Calculated properties

Compound; Space group; System; Theory; Remark; Result
InVO4; Cmcm; Ir substituting for In, 1 in 6; r2SCAN+rVV10; -; substitutional energy 3.24 eV
Rb3AuSn4; Pmmn; (100) surface, 14.1 Å film; MACE-MPA-0+D3(BJ) (machine-learned potential); -; E_surf 0.33 J m⁻²
Sc4Pd2Al intermetallic; R-3m, rhombohedral; (0001)-oriented surface, 7.3 Å film; HSE; doubtful: it includes the strain energy of another functional's geometry; E_surf 0.98 J m⁻²
potassium silver bromide K2AgBr5; I4mm, tetragonal; -; HSE; -; "a-axis length 7.854 Å; lattice parameter c 8.806 Å; crystallographic density Dx 3.580 g/cc; average distance from each atom to its closest neighbor 2.827 Å; average bond length from Ag to its 4 closest atoms 2.505 Å"
Ti2TeSe6; C2/m, monoclinic; two-dimensional structure, 1 layer; rVV10; -; ΔHf -0.58 eV per atom
Ti2CoPd; P4/mmm; (110) surface, 7.9 Å film; r²SCAN; doubtful; E_surf 1.93 J m⁻²
BaPd2Sn2 intermetallic; P4/nmm, tetragonal; (100)-oriented surface, 4.7 Å film; r2SCAN+D3(BJ)-ATM; -; theoretical band-gap energy 0.00 eV
Ru4Rh5 intermetallic; I4/mmm, tetragonal; -; r2SCAN+rVV10; doubtful: it includes the strain energy of another functional's geometry; ΔHf 0.01 eV per atom
FeLiSi2O6; C2/c, monoclinic; -; HLE16; not the ground state; theoretical band-gap energy 1.80 eV
GaAlSSe2; Cc; (010) surface, 17.2 Å film; PBEsol+D3(BJ); -; valence band maximum below the vacuum level 5.73 eV
NbAu5 intermetallic; P2/m, monoclinic; -; r²SCAN; -; "a-axis length 4.391 Å; b lattice parameter 4.005 Å; lattice parameter c 6.405 Å; crystallographic density Dx 16.91 g/cc; average distance from each atom to its closest neighbor 2.808 Å; average bond length from Nb to its 12 closest atoms 2.910 Å"
Ti4Pd4Au3; I4/mmm; (001) surface, 15.7 Å film; r2SCAN+SOC; -; density of states N(E) averaged over approximately EF ± 0.2 eV 0.909 states/eV per atom
Ta4Nb5 intermetallic; P-3m1, trigonal; (10-10)-oriented surface, 8.0 Å film; HISS; doubtful: it includes the strain energy of another functional's geometry; E_surf 2.79 J m⁻²
rubidium hafnium telluride Rb4HfTe4; I-42m, tetragonal; (110)-oriented surface, 15.7 Å film; GGA-PBEsol; -; E_surf 0.20 J m⁻²
spinel Rh2CdO4; -; -; HSEsol; -; "theoretical largest eigenvalue gap in the neighborhood of the Fermi level 2.651 eV; theoretical electronic gap between occupied and empty levels 2.651 eV"
ordered Hf4.5Ti0.5In; P4/mmm, tetragonal; Ta_Hf center (site 2 of 4), 1 in 18; GGA-PBEsol; -; density of states N(E) averaged over approximately EF ± 0.4 eV 1.065 states/eV per atom
tetragonal platinum(II) sulfide; -; Re_Pt center, 1 in 16; AM05; doubtful: the cell's symmetry or starting geometry may have kept it from a lower structure; "net spin magnetisation per cell 3.013 Bohr magnetons; largest on-site spin moment 2.037 Bohr magnetons"
Y5Rh2Au intermetallic; Fmmm, orthorhombic; In_Au center, 1 in 4; GGA-PBEsol; -; density of states N(E) averaged over approximately EF ± 0.4 eV 0.896 states/eV per atom
Ca2Mg3Y intermetallic; P4/mmm, tetragonal; -; GGA-PBEsol; -; ΔHf -0.09 eV per atom
CaBe2Ge2-type Ni2CeAs2; -; -; r²SCAN; -; cell volume per atom 16.3 A^3/atom
CaHOAt; C2/m, monoclinic; -; LAK; doubtful: it includes the strain energy of another functional's geometry; ΔHf -2.00 eV per atom
ordered In0.5Al0.5P0.625Sb0.375; Pm, monoclinic; Ge_P center (site 4 of 5), 1 in 10; HSE; doubtful: it includes the strain energy of another functional's geometry; substitutional energy 1.50 eV
Pd6AuZn2 intermetallic; Fmmm, orthorhombic; (010)-oriented surface, 10.9 Å film; GGA-PBEsol; -; workfunction 5.07 eV
SrZnGa2; Cmcm; -; PET-OMAD-S (machine-learned potential); -; ΔHf -0.36 eV per atom